rev-vdW-DF2 gives the elementary step CH$_{3}$OH* → CH$_{2}$OH* + H* on Cl-covered Mo(110) with 5.3 preadsorbed Cl atoms per nm² (slab cell with a surface area of 1.12 nm²) (remark: this method missed its lab check on clean surfaces' barriers; the barrier may be too high, as the path starts above the reactants' lowest state; any barrier to entering the layer is left out) a transition-state energy relative to the gas-phase reactant of 0.29 eV.